Ti₆Si₂C (space group P6̄2m) / MACE-MPA-0 (machine-learned potential) / shear modulus (Hill average): 73.31 GPa / Young's modulus (Hill average): 187.6 GPa / elastic constant C11: 212.7 GPa / elastic constant C12: 104.0 GPa / elastic constant C13: 103.7 GPa / elastic constant C33: 228.8 GPa
Sc₂LaBiO₆ (space group Cc) / PBEsol / shear modulus (Hill average): 63.23 GPa / Young's modulus (Hill average): 160.2 GPa / highest zone-centre vibration of the computed cell: 679.9 cm⁻¹ / energy of mixing from ScBiO3 and ScLaO3 in the Cc structure: 11.29 meV/atom / Poisson's ratio (Hill average): 0.267 / longitudinal speed of sound in a polycrystal: 5.485 km/s
RbKLiAs (space group P2₁/m) / PBEsol / shear modulus (Hill average): 8.54 GPa / Young's modulus (Hill average): 21.86 GPa / Poisson's ratio (Hill average): 0.280 / longitudinal speed of sound in a polycrystal: 3.187 km/s / transverse speed of sound in a polycrystal: 1.763 km/s
CsMgAs (space group P4/nmm) / PET-OMAD-S (machine-learned potential) / shear modulus (Hill average): 15.49 GPa / Young's modulus (Hill average): 37.61 GPa / elastic constant C11: 54.64 GPa / elastic constant C12: 9.26 GPa / elastic constant C13: 13.28 GPa / elastic constant C33: 26.00 GPa
La₃N₂S (space group P3̄m1) / MACE-MPA-0 (machine-learned potential) / shear modulus (Hill average): 48.20 GPa / Young's modulus (Hill average): 124.0 GPa / elastic constant C11: 152.0 GPa / elastic constant C12: 68.20 GPa / elastic constant C13: 65.77 GPa / elastic constant C33: 167.8 GPa
Na₂HOBr (space group P2₁/m) / PBEsol / shear modulus (Hill average): 11.79 GPa / Young's modulus (Hill average): 30.77 GPa / highest zone-centre vibration of the computed cell: 3610 cm⁻¹ / Poisson's ratio (Hill average): 0.305 / longitudinal speed of sound in a polycrystal: 3.822 km/s / transverse speed of sound in a polycrystal: 2.025 km/s
CdInPS (space group R3m) / PET-OMAD-S (machine-learned potential) / shear modulus (Hill average): 24.74 GPa / Young's modulus (Hill average): 65.32 GPa / elastic constant C11: 100.2 GPa / elastic constant C12: 42.35 GPa / elastic constant C13: 37.77 GPa / elastic constant C33: 107.9 GPa
Cd₂HgBeS₄ (space group Pmm2) / PET-OMat-S (machine-learned potential) / shear modulus (Hill average): 21.72 GPa / Young's modulus (Hill average): 57.83 GPa / Poisson's ratio (Hill average): 0.331 / longitudinal speed of sound in a polycrystal: 4.103 km/s / transverse speed of sound in a polycrystal: 2.061 km/s / elastic Debye temperature: 242.5 K